Calculations on an F atom (in F5Ta; bonded to Ta; F-Ta 1.83 Å) of reacted TaF5 (turned into ClF5Ta (with Cl from the slab, on Si)) on (2×1)-reconstructed Si(100) surface with each dimer atom capped by one Cl (coverage 0.85 per nm²) with r2SCAN+rVV10 (remark: other products may be lower) yield a height above the adsorbate-free surface's top heavy atom of 3.5 Å. Calculations on an F atom (in a molecule with no bond to the surface) of intact adsorbed F2 on amorphous HfO2 surface with F at an areal density of 6.7 atoms/nm² (coverage 0.84 per nm²) with r2SCAN+rVV10 (remark: one small patch, and a learned potential made the glass; the surface is metastable, as it has a lower form; partly dissociated, with a bond stretched by over 18%; at best metastable, as a reacted form is lower) yield a height above the adsorbate-free surface's top heavy atom of -0.9 Å. Calculations on an F atom (in F5W; bonded to W; F-W 1.89 Å) of the adsorbed product of the step S-H* + WF6 → S-WF5* + HF on (SH + H)/Ge(100)-(2×1) (one pair per dimer, all SH on one side of the row) (coverage 0.78 per nm²) with r2SCAN+rVV10 (remark: the product may have lower forms) yield a height above the adsorbate-free surface's top heavy atom of 1.2 Å. With r2SCAN+rVV10, we obtain for a C atom (bonded to O and 3 C; C-O 1.42 Å, C-C 1.53 Å) of intact adsorbed Hf(OtBu)4 on clean Mo(110) (coverage 0.65 per nm²) a height above the adsorbate-free surface's top heavy atom of 4.4 Å. With r2SCAN+rVV10, we obtain for a C atom (bonded to H, 2 C and La; one of 12 alike) of intact adsorbed La(iPrCp)3 on hydroxylated α-cristobalite SiO2(101) (single silanols, 4.9 OH/nm²) (coverage 0.61 per nm²) a height above the adsorbate-free surface's top heavy atom of 3.2 Å. With r2SCAN+rVV10, we obtain for an F atom (bonded to S; F-S 1.54 Å) of intact adsorbed SF4 on bare α-Al2O3(0001) (coverage 0.73 per nm²) (remark: partly dissociated, with a bond stretched by over 18%; at best metastable, as a reacted form is lower) a height above the adsorbate-free surface's top heavy atom of 2.1 Å. With r2SCAN+rVV10, we obtain for an F atom (in F5W; bonded to W; F-W 1.87 Å) of the adsorbed product of the step WF6 → WF5* + F* on pristine (10-10)-oriented slab of wurtzite-phase ZnO (coverage 0.75 per nm²) (remark: the product may have lower forms) a height above the adsorbate-free surface's top heavy atom of 3.8 Å.